First-principles data

TiMoN2 (P-3m1), neutral missing molybdenum atom (V_Mo), 36-atom supercell, referenced to the pure elements
functional: PET-OMat-S (machine-learned potential)
formation energy E_f: 1.3 eV

W6Mo (C2/m), neutral missing tungsten atom (V_W) (next to 2 Mo and 6 W), supercell of 28 atoms, under tungsten-rich conditions
functional: PBEsol
formation energy E_f: 3.5 eV

TaWMo2S8 (Pmm2), neutral tantalum on the molybdenum site (Ta_Mo) (site 1 of 2), 24-atom supercell, referenced to the pure elements
functional: LDA
remark: doubtful: it includes the strain energy of another functional's geometry
formation energy E_f: -0.4 eV

BiSb3S3Te3 (P1), neutral Sb interstitial, 30-atom cell, from the pure elements
functional: PBE+D3(BJ)
remark: doubtful
formation energy E_f: 2.0 eV